First-principles data

beta-NaS (space group P6₃/mmc, No. 194) by PBE+D3(BJ) → hole mass (harmonic mean over directions) 0.925 m_e
ordered Hf₀.₂₅Ti₀.₇₅O₂ (space group Cm, No. 8) by PBEsol → hole mass (harmonic mean over directions) 1.377 m_e
GeSSe (space group C2, No. 5), C2 configuration by PBEsol → hole mass (harmonic mean over directions) 0.525 m_e, energy relative to the I212121 order 1.522 meV/atom
jadeite (NaAlSi2O6) (space group C2/c), +1.5% biaxial strain in the (001) plane by mBJ → hole mass (harmonic mean over directions) 3.382 m_e
4H-GeC (space group P6₃mc, No. 186), biaxial ε∥ = +2%, (0001) plane by LDA+SOC → hole mass (harmonic mean over directions) 0.397 m_e
Ti₂SnPb₃O₉ (space group P4mm, No. 99) by PBE+U → hole mass (harmonic mean over directions) 0.700 m_e
ordered Mg₀.₈Zn₀.₂O (space group R-3m, No. 166) by r²SCAN → hole mass (harmonic mean over directions) 1.223 m_e
SrAl2HfO6 (space group P4/mmm), at 6 GPa by PBE (remark: doubtful) → hole mass (harmonic mean over directions) 0.845 m_e
Sr2ZrPbO6 (space group P4/mmm) by PBEsol (remark: doubtful) → hole mass (harmonic mean over directions) 1.206 m_e
SiC (space group P3m1), +3% biaxial strain in the (10-10) plane, other dimensions held by PBE → hole mass (harmonic mean over directions) 0.564 m_e, energy relative to the unstrained cell 29.67 meV/atom, mean in-plane stress, positive in tension 14.87 GPa [experimental value: unstrained SiC (4H, P63mc): hole mass 1 m_e (300 K)]
CuRb₂AsCl₆ (space group P-3m1, No. 164) by PBEsol (remark: doubtful) → hole mass (harmonic mean over directions) 4.245 m_e
HgPt₃O₆ (space group Cmmm, No. 65) by r²SCAN (remark: doubtful: the gap is so narrow that the bands may be inverted) → hole mass (harmonic mean over directions) 0.571 m_e
ordered Sb₂S₁.₅Te₁.₅, ultrathin sheet, biaxial in-plane strain ε = +1% by PBE+D3(BJ) (remark: doubtful) → hole mass (harmonic mean over directions) 0.420 m_e
BaSrTi2O6 (space group P4/mmm), +4.5% shear strain between [110] and [001] by PBE (remark: doubtful) → hole mass (harmonic mean over directions) 1.203 m_e
Sn₅PbBa₄O₁₅ (space group P4/mmm, No. 123), +6.75% shear deformation between [100] and [001] by PBE (remark: doubtful) → hole mass (harmonic mean over directions) 1.038 m_e
NbTaLi₂O₆ (space group R3, No. 146), 3 GPa by LDA (remark: doubtful) → hole mass (harmonic mean over directions) 3.193 m_e
defect chalcopyrite Ga₂CdSe₄ (space group I-4, No. 82) by LDA → hole mass (harmonic mean over directions) 0.290 m_e
TaAg₂AsO₆ (space group R-3, No. 148) by PBEsol → hole mass (harmonic mean over directions) 1.842 m_e
ordered ZnSe₀.₂₅Te₀.₇₅ (space group I-42m, No. 121) by PBE+D3 → hole mass (harmonic mean over directions) 0.191 m_e
Cd₃SSe₂ (space group R3, No. 146), biaxial ε∥ = +1%, (0001) plane by r²SCAN → hole mass (harmonic mean over directions) 0.294 m_e, energy relative to the unstrained cell 1.150 meV/atom, mean in-plane stress, positive in tension 0.835 GPa
Al₅InN₆ (space group Cm, No. 8) by vdW-DF-cx (remark: doubtful) → hole mass (harmonic mean over directions) 0.949 m_e
HfPb₄O₆ (space group R-3c, No. 167) by PBEsol → hole mass (harmonic mean over directions) 0.816 m_e
SnSi5N8 (space group Pm) by r²SCAN → hole mass (harmonic mean over directions) 1.218 m_e
NaCl-type NaH by PBE+D3(BJ) → hole mass (harmonic mean over directions) 1.477 m_e
CaPbHf2O6 (space group P4/mmm), on the lattice of SrPbHf2O6 by TPSS (remark: doubtful) → hole mass (harmonic mean over directions) 1.855 m_e
AgKGeF₆ (space group F-43m, No. 216) by PBE (remark: doubtful) → hole mass (harmonic mean over directions) 2.752 m_e
BaCaTiSnO6 (space group I-4), on the lattice of SrCaTiSnO6 by PBE (remark: doubtful) → hole mass (harmonic mean over directions) 1.450 m_e
Ge2HfTiO6 (space group I4mm), at 6 GPa by LDA → hole mass (harmonic mean over directions) 0.601 m_e
Ba2ZrTiO6 (space group Pmm2), -1% biaxial strain in the (001) plane by PBEsol (remark: doubtful) → hole mass (harmonic mean over directions) 1.237 m_e
CsHgAs3O6 (space group R3), -1% biaxial strain in the (0001) plane by TPSS → hole mass (harmonic mean over directions) 0.949 m_e
ordered GeS₀.₁₂₅Se₀.₈₇₅ (space group Pm, No. 6), biaxial ε∥ = -1.5%, (001) plane by LAK → hole mass (harmonic mean over directions) 0.336 m_e
ordered W₀.₂₅Mo₀.₇₅S₂ (space group P-6m2, No. 187), biaxial ε∥ = -2%, (0001) plane by GFN1-xTB (tight binding) (remark: doubtful: it relaxed to a cell whose proportions differ from the given one's by over 8%) → hole mass (harmonic mean over directions) 0.944 m_e, energy relative to the unstrained cell 9.190 meV/atom, mean in-plane stress, positive in tension -4.312 GPa